HISS predicts that Ba2Pd6CuP in R-3m, no. 166 has a density of states within about 0.2 eV of the Fermi energy of 0.129 states/eV per atom. GGA-PBEsol predicts that CaRuNiSi2 in I-4m2, no. 119 (remark: without LO-TO splitting) has a highest phonon wavenumber at q = 0 (without LO–TO splitting) of 410 1/cm. DFT-LDA predicts that Mg3Zn5S5Te3 in P3m1, no. 156 has a calculated widest band gap in the vicinity of the Fermi level of 0.432 eV and a calculated energy gap between occupied and unoccupied states of 0.432 eV. GGA-PBEsol predicts that Ag substituting for Pd in PdNiCuSn in Pmmm (25% Ag) has a density of states within about 0.4 eV of the Fermi energy of 0.460 states/eV per atom. r²SCAN+rVV10 predicts that MoWO4F4 in C2/m has a calculated density of 5.614 g/cm3, a mean nearest-neighbour distance of 1.791 Å, a length of lattice vector a of 17.34 Å, a cell parameter along the b axis of 5.470 Å, a cell parameter along the c axis of 5.524 Å and an interaxial angle β in the conventional cell of 108.6 degrees. OFR2 gives a Sn substitutional on Bi in Au7Bi in Fm-3m, no. 225 (1 in 4) (remark: doubtful: it includes the strain energy of another functional's geometry) a substitution energy of -0.7 eV. HISS gives the (110) surface of LiNi2Si in Fm-3m (3.9 Å film) a calculated electronic band gap of 0.0 eV. r²SCANh predicts that the neutral O vacancy (site 2 of 3) in double perovskite La2CoPtO6 (40-atom cell) has a calculated widest band gap in the vicinity of the Fermi level of 2.494 eV, a calculated energy gap between occupied and unoccupied states of 2.494 eV, a total spin moment ms of the cell of 12 μB and a largest single-site spin moment (m_max) of 2.620 μB. MACE-MPA-0 (machine-learned potential) gives Ta5WSn2 in P-4m2 a Hill-averaged shear modulus GH of 71.59 GPa, a Young's modulus E in the Hill approximation of 192.9 GPa, a highest Gamma-point phonon wavenumber of the calculated cell of 153.2 1/cm, a mixing energy relative to W3Sn and Ta3Sn in the Pm-3n structure of -41.86 meV per atom, a ν (Hill average) of 0.347 and a polycrystalline longitudinal sound velocity of 4.499 km/s. r²SCAN+D3(BJ)-ATM predicts that V3Mo2Ru in Cmmm, no. 65 has a formation energy of -0.2 eV per atom. DFT-LDA predicts that a nanosheet of ScOBr in Pmmn, no. 59 (2 layers) has a VBM depth below vacuum of 7.4 eV. GW (G₀W₀@HSE06) gives brownmillerite-type Ca2Al2O5 a calculated widest band gap in the vicinity of the Fermi level of 6.208 eV and a calculated energy gap between occupied and unoccupied states of 6.208 eV. GGA-PBEsol predicts that the neutral O vacancy (4-fold site) in LiSc2TaO6 in R3, no. 146 (70-atom cell) has a calculated widest band gap in the vicinity of the Fermi level of 3.155 eV and a calculated energy gap between occupied and unoccupied states of 1.026 eV. r²SCAN predicts that ordered Ba0.5Ca0.5N2 in C2, no. 5 has a density of states within about 0.4 eV of the Fermi energy of 0.469 states/eV per atom. GGA-PBEsol gives a (110) film of YSc2Ni3 (about 9 Å thick, with Hf for the outermost Sc) a work function Φ of 3.5 eV. r²SCAN predicts that the (110) surface of Fe4NiAl5 in P4/mmm (4.0 Å film) has a γ_surf of 1.4 J m-2.